{"compound": "a-HfO₂ with an OH site density of 6.7 sites/nm²", "system": "reaction [C8H17O3P]H* + HfCp(NMe2)3 → [C8H17O3P]Hf(C5H5)(NMe2)2* + HNMe2 (HfCp(NMe2)3 = (cyclopentadienyl)tris(dimethylamido)hafnium) at a full inhibitor layer of octylphosphonic acid (bound by OctPO3H2 + OH* → PC8H17O3* + H* + H2O; 5.0 per nm²), less one molecule per cell,, 1.19 nm² cell, gas at 10 Pa", "method": "transition-state theory on HSE06-D3(BJ)//r2SCAN+rVV10", "remark": "not checked against measurements; from a constrained structure, not a true saddle; one patch of a glass that a learned potential made; the final products' energy is unknown; the reference layer relaxed to a lower form; with estimated vibrations", "log10(net TOF / s⁻¹) at 150 °C, without competing reactions": -59.4, "log10(net TOF / s⁻¹) at 250 °C, without competing reactions": -49.4, "log10(net TOF / s⁻¹) at 350 °C, without competing reactions": -42.6}